With r2SCAN+SOC, we obtain for AgZn₂GaSe₄ [Pm] (remark: The undoped crystal's own electrons and holes change the coefficient by 10 μV/K or more up to 10¹⁹ per cm³ at 300 K, up to 10²⁰ at 600 K and up to 10²⁰ at 900 K, and the second set's often at heavier doping and lower temperature too. Those values, of which some even have their sign reversed, hang on the gap, and on giving electrons and holes the same relaxation time. r2SCAN usually makes a gap too narrow. HSE06 gives these bands a gap of 0.53 eV) a undoped Seebeck coefficient with scattering by density of states (300 K) of -101 μV/K, a undoped Seebeck coefficient with scattering by density of states (600 K) of -81 μV/K and a undoped Seebeck coefficient with scattering by density of states (900 K) of -73 μV/K.
Calculations on Sn₃SeS₃ [P2₁/m] with HSE06+SOC yield a undoped Seebeck coefficient with scattering by density of states (300 K) of -205 μV/K, a undoped Seebeck coefficient with scattering by density of states (600 K) of -21 μV/K and a undoped Seebeck coefficient with scattering by density of states (900 K) of 55 μV/K.
Calculations on Tc2P3 [C2/m] with HSE06+SOC yield a undoped Seebeck coefficient with scattering by density of states (300 K) of 11 μV/K, a undoped Seebeck coefficient with scattering by density of states (600 K) of 11 μV/K and a undoped Seebeck coefficient with scattering by density of states (900 K) of 7 μV/K.
With r2SCAN+SOC, we obtain for BaLaAuTe₂S [Cmcm] (remark: The undoped crystal's own electrons and holes change the coefficient by 10 μV/K or more up to 10¹⁸ per cm³ at 900 K, and the second set's often at heavier doping and lower temperature too. Those values hang on the gap, and on giving electrons and holes the same relaxation time. r2SCAN usually makes a gap too narrow) a undoped Seebeck coefficient with scattering by density of states (600 K) of -93 μV/K and a undoped Seebeck coefficient with scattering by density of states (900 K) of -128 μV/K.